orthorhombic PdBaS$_{2}$ [#63] / r²SCAN / electron-phonon coupling λ with 0.1 electrons per atom in r2SCAN: 0.30 / logarithmic mean energy of the phonons that couple with 0.1 electrons per atom in r2SCAN: 15.4 meV / superconducting temperature by anisotropic theory with 0.1 electrons per atom in r2SCAN: 0.0 K / superconducting temperature with 0.1 electrons per atom in r2SCAN: 0.0 K
orthorhombic SnIrCa [#62] / r²SCAN+rVV10 / spin polarisation of the current, negative for the minority spin: 0.00 % / root-mean-square Fermi velocity: 5.02 10⁵ m/s / lowest plasma frequency of any direction: 3.24 eV / resistivity times mean free path: 16.3 10⁻¹⁶ Ω m² / resistivity times mean free path, along the best axis: 11.1 10⁻¹⁶ Ω m² / resistivity times mean free path, along the worst axis: 24.2 10⁻¹⁶ Ω m²
orthorhombic Sn$_{3}$GaCa$_{4}$ [#25] / r²SCAN / density: 4.14 g/cm³ / energy above competing phases: 7 meV/atom / cohesive energy: 3.34 eV/atom / states at Fermi level: 0.24 per eV per atom
orthorhombic Zn$_{2}$La$_{2}$O$_{5}$ [#62] / r²SCAN+rVV10 / magnetic moment: 0.00 μB per atom